Calculated properties

crystal, method, remark, calculated Tauc gap [eV]
non-crystalline Ge0.36Sb0.34Te0.3, r2SCAN with HSE06's shift, "a learned potential made the glass; this method failed a lab check: Tauc gap, between like materials", 0.347